First-principles data

Formula & Symmetry & System & Functional & Result \\
\hline
ordered Sc$_{0.6}$Al$_{0.4}$N & No. 12 & under biaxial strain of -1.5% in the (100) plane & PBEsol & longest Al–X distance (X = first-shell neighbor) 2.139 angstrom; strain perpendicular to the (100) plane 0.783 % \\
Al$_5$Co$_3$ & No. 6 & under biaxial strain of +1% in the (001) plane & PBEsol & longest Al–X distance (X = first-shell neighbor) 2.866 angstrom; strain perpendicular to the (001) plane -0.649 % \\
ordered Ga$_{0.75}$Al$_{0.25}$N & No. 6 & at a pressure of 16 GPa & PBEsol & longest Al–X distance (X = first-shell neighbor) 1.859 angstrom; relative volume change -6.815 % \\
Al4O5 & Cmcm & - & PBEsol & longest Al–X distance (X = first-shell neighbor) 1.956 angstrom \\
AlGaInSb$_3$ & No. 44 & under biaxial strain of -1% in the (100) plane & PBEsol & longest Al–X distance (X = first-shell neighbor) 2.677 angstrom; strain perpendicular to the (100) plane 0.682 % \\
TiMoAl4 & Amm2 & -1% biaxial strain in the (010) plane & PBEsol & longest Al–X distance (X = first-shell neighbor) 2.852 angstrom; strain perpendicular to the (010) plane 1.141 % \\
AlB$_7$P$_8$ & No. 44 & at a pressure of 0.5 GPa & PBE+D3(BJ) & longest Al–X distance (X = first-shell neighbor) 2.067 angstrom; relative volume change -1.680 % \\
ordered In$_{0.25}$Al$_{0.75}$P$_{0.5}$As$_{0.5}$ & No. 25 & - & r2SCAN & longest Al–X distance (X = first-shell neighbor) 2.456 angstrom \\